{"formula": "a-InGaZnO4 at a low density of 4.75 g/cm³", "case": "In atom (with a share of the trapped electrons; neighbours O at 2.10, 2.14, 2.33 and 2.48 Å; nearest metal Zn at 2.66 Å; 2.98 Å from the defect) at interstitial H (charge -1; as a hydroxyl; nearest metals Zn at 2.5 Å, In at 2.6 Å, Zn at 2.6 Å, In at 3.0 Å and Zn at 3.0 Å)", "xc": "LAK on r2SCAN geometries", "remark": "such values missed their lab check, which had only other elements; a learned potential made the glass; it may ionize in a larger cell; metals trap two of the electrons, and in HSE06 such forms are almost never as stable as charge +1", "indium-115 quadrupolar coupling C_Q [MHz]": -335, "asymmetry parameter η of the electric field gradient tensor": 0.59}